DFT results

Within r2SCAN with HSE06 band edges, Cr on Sc's site in Sc3InS6 in R3 (site 3a at 0 0 0.2, in the growth that favours it most) is found to have an E_form at the VBM (q = +3) of 0.47 eV, an E_form at the VBM (q = +2) of -0.03 eV, an E_form at the VBM (q = +1) of 0.07 eV, an E_form at the VBM (q = 0) of 0.31 eV and an E_form at the VBM (q = -1) of 2.42 eV.
Within DFT-r2SCAN, Cl migration by the interstitial mechanism in SrTiO3 in I4/mcm (tetragonal, charge -1) is found to have a ΔEm for 3D migration of 1.63 eV.